Calculated properties

| Formula | Symmetry | System | Functional | Result |
|---|---|---|---|---|
| ordered CdSe0.5Te0.5 (11-20) | P3m1 | 8.9 Å film | DFT (PBEsol) | mean distance to the nearest neighbour 2.642 Å; distance between the film's outermost nuclei 7.463 Å; shortest distance between two atoms 2.571 Å |
| Si3N4 | - | (0001)-cut slab, about 7 Å thick, with P for the outermost N | DFT (PBE) | mean distance to the nearest neighbour 1.719 Å; height between the outermost atoms 8.132 Å; distance from a replaced site to the nearest atom of the rest of the film 2.265 Å |
| Y2CoAgSb2 (11-20) | R3m | 9.1 Å film | DFT (PBEsol) | mean distance to the nearest neighbour 2.649 Å; distance between the film's outermost nuclei 8.040 Å; shortest distance between two atoms 2.502 Å |
| HfO2 | P42/nmc | (100) surface, 8.9 Å film | DFT (r2SCAN) | mean distance to the nearest neighbour 2.043 Å; distance between the film's outermost nuclei 7.259 Å |
| ordered WSi1.5Ge0.5 (010) | Amm2 | 9.1 Å film | DFT (PBEsol) | mean distance to the nearest neighbour 2.531 Å; distance between the film's outermost nuclei 7.358 Å; shortest distance between two atoms 2.492 Å |
| ordered Cs0.5Rb0.5 (110) | Pm-3m | 20.3 Å film | DFT (PBE) | mean distance to the nearest neighbour 5.086 Å; distance between the film's outermost nuclei 16.84 Å; shortest distance between two atoms 5.060 Å |
| MgSn2O3 | C2/m | freestanding sheet, 1 layer | PBE+D3(BJ) | mean distance to the nearest neighbour 2.066 Å; height between the outermost atoms 2.445 Å; lattice constant a 5.494 Å; lattice constant b 16.36 Å |
| In2AlAs3 | Imm2 | (010) surface, 18.9 Å film | DFT (PBEsol) | mean distance to the nearest neighbour 2.518 Å; distance between the film's outermost nuclei 17.14 Å; shortest distance between two atoms 2.453 Å |
| TaN (10-10) | P6_3/mmc | 5.1 Å film | DFT (PBE) | mean distance to the nearest neighbour 2.142 Å; distance between the film's outermost nuclei 3.809 Å; shortest distance between two atoms 2.126 Å |
| GaVC2 | P63mc | (11-20) surface, 6.6 Å film | DFT (PBEsol) | mean distance to the nearest neighbour 1.889 Å; distance between the film's outermost nuclei 5.293 Å; shortest distance between two atoms 1.817 Å |
| ordered Hf0.5Ti0.5N (110) | P4/mmm | 4.4 Å film | DFT (PBE) | mean distance to the nearest neighbour 2.123 Å; distance between the film's outermost nuclei 2.353 Å; shortest distance between two atoms 2.112 Å |
| AuCd-type MoPt (001) | - | 19.6 Å film | DFT (LDA) | mean distance to the nearest neighbour 2.692 Å; distance between the film's outermost nuclei 17.67 Å; shortest distance between two atoms 2.660 Å |